Simulation summary

| Formula | Space group | Functional | Average DOS within approximately ±0.2 eV of the Fermi level [states/eV per atom] |
|---|---|---|---|
| CoCuSn2 | Pnnm | LDA | 0.613 |